Computed values

Within r2SCAN, Al5P4Sb (space group I-4) is found to have a reciprocal of the direction-averaged inverse hole effective mass of 0.353 m0. Within PET-OMAD-S (machine-learned potential), alpha-cristobalite germanium dioxide (space group No. 92) (+1.5% uniaxial deformation along [100]) is found to have an E_strained − E_unstrained of 0.390 meV per atom and a uniaxial stress (+ tensile, − compressive) of 0.585 GPa. Within r2SCAN, La2YCuO6 (space group No. 10) is found to have a calculated density of 6.182 g cm⁻³, a nearest-neighbor distance averaged over all atoms of 2.080 Å, a lattice parameter a of 3.862 Å, a b-axis lattice constant of 5.545 Å, a unit-cell parameter c of 6.770 Å and a conventional unit-cell parameter β of 102.8 deg. Within PBEsol, Sc2S3 (scandium(III) sulfide) (space group No. 148) (at 1.5 gigapascals) (remark: without LO-TO splitting) is found to have a highest optical phonon frequency at Γ of 359 cm^-1. Within HSE06, In5N2P2As (space group No. 160) (biaxially strained by +2.4% in the (0001) plane, cell otherwise fixed) is found to have an electronic DOS in a window of about ±0.2 eV centered on the Fermi energy of 0.057 states/eV per atom, an E_strained − E_unstrained of 13.26 meV per atom and a direction-averaged in-plane stress σip (positive for tension) of 3.856 GPa. Within PET-OMat-S (machine-learned potential), Sr2N2H (space group No. 15) (remark: without LO-TO splitting) is found to have a highest optical phonon frequency at Γ of 1251 cm^-1. GdSc4 (space group No. 139) was studied in PBEsol+U, where its electronic DOS in a window of about ±0.4 eV centered on the Fermi energy equals 1.664 states/eV per atom and its highest spin moment of any atom equals 7.033 μB. Within PBEsol, Co2HfSi2 (space group I4/mmm) (+1.5% biaxial strain in the (100) plane) is found to have a wavenumber of the lowest-lying optical phonon at the Brillouin zone centre (negative if imaginary) of 138.0 cm^-1. Within PBEsol+DMFT, MgNi2Ga (space group No. 123) is found to have a largest paramagnetic-state d-shell local moment at long times of 0.064 μB, an instantaneous d-shell moment (maximum over sites) of 0.920 μB and a mass enhancement factor of 1.247. RbKBaSrBr6 (space group R3) (on the lattice of RbKBaSrI6) was studied in HSE06, where its calculated lowest direct bandgap equals 5.210 eV. Within PBEsol, MoN (molybdenum mononitride) (space group No. 194) (under biaxial strain of -2.4% in the (10-10) plane) (remark: without LO-TO splitting) is found to have a highest optical phonon frequency at Γ of 664 cm^-1. Within PBEsol, MgSeO4 (magnesium selenate) (space group No. 82) (under biaxial strain of +1.5% in the (001) plane) is found to have a static k value of 3.8.